First-principles data

When a parallel bilayer of ZrS2 on H-MoTe2 in AbA CaB stacking (site letters run upward, cations lowercase and anions uppercase, layers constrained to equal in-plane lattice constants) is calculated with optB86b-vdW (remark: not checked against measurements; rough, as the gap is nearly or fully closed; sensitive to the choice of valence shells), the total energy minus that of the AbA BcA-stacked structure is 34.35 meV per unit cell and the interlayer separation measured between the facing planes of atoms is 3.282 Å.